| formula | symmetry | functional | result |
|---|---|---|---|
| Sn2Cu5S7 | C2 | HSE06 hybrid DFT | density of states within about 0.4 eV of the Fermi level 0.292 states/eV per atom |
| HfSn3SSe7 | Cm | rVV10 | lowest optical phonon at the zone centre (negative if imaginary) 21.91 cm⁻¹ |
| Al6Ni5 | Immm | DFT (PBEsol) | density of states within about 0.4 eV of the Fermi level 0.402 states/eV per atom |
| PdCo4Ag | F-43m | PBEsol+SOC | density of states within about 0.2 eV of the Fermi level 1.506 states/eV per atom; largest spin moment on one atom 1.782 μB; largest orbital moment on one atom, in size 0.101 μB |